Calculated properties

When Mg<sub>3</sub>Si<sub>2</sub>O<sub>5</sub>(OH)<sub>4</sub> (P31m, trigonal) (for T = 300 K) is calculated with r²SCAN+rVV10, the lattice thermal conductivity is 18 W/(m K), the isotopically pure lattice thermal conductivity is 18 W/(m K), the lattice thermal conductivity in 100 nm grains is 11 W/(m K), the lattice thermal diffusivity is 6.9 mm²/s and the heat capacity weighted anharmonic linewidth percent of frequency is 1.1. Experiment gives it a thermal conductivity of 2.33 W/(m K) (lizardite, 298 K).
When gold-197 Mössbauer spectra of La<sub>8</sub>AuZn<sub>2</sub> (C2/m, monoclinic) is calculated with r2SCAN meta-GGA, the quadrupole splitting (Au) is -0.62 mm/s, the field gradient Vzz (Au) is -5.84 ×10²¹ V/m² and the field gradient's asymmetry (Au) is 0.16.